Np₃CdTl₂O₁₂ in No. 12 by r2SCAN → electron density of states mass 24 m_e, effective density of conduction states at 300 K 3e+21 per cm³, distance to the next conduction band of its spin 0.00 eV, hole density of states mass 20 m_e, effective density of valence states at 300 K 2.3e+21 per cm³, distance to the next valence band of its spin 0.52 eV
ScTl₂RbF₆ in No. 14 by r2SCAN → electron density of states mass 0.67 m_e, effective density of conduction states at 300 K 1.4e+19 per cm³, distance to the next conduction band 0.00 eV, hole mass 12 m_e, hole density of states mass 12 m_e, effective density of valence states at 300 K 1.1e+21 per cm³
MnK₄O₄ in No. 2 by r²SCAN+U → electron density of states mass 2.5 m_e, effective density of conduction states at 300 K 9.8e+19 per cm³, distance to the next conduction band of its spin 0.09 eV, distance to the conduction bottom of the other spin 0.96 eV, hole mass 9.7 m_e, hole density of states mass 8.6 m_e
SmNdTl₂S₄ in No. 10 by r²SCAN+rVV10 → electron density of states mass 1.6 m_e, effective density of conduction states at 300 K 5.2e+19 per cm³, distance to the next conduction band 0.03 eV, hole mass 0.36 m_e, hole density of states mass 0.37 m_e, effective density of valence states at 300 K 5.7e+18 per cm³